Calculated properties

crystal; space group; method; calculated Eg (direct) [eV]; crystal density [g/cm³]; decomposition energy (negative if stable) [meV atom⁻¹]
Na2C2O4; P-1; PBE0; 6.28; 2.27; 26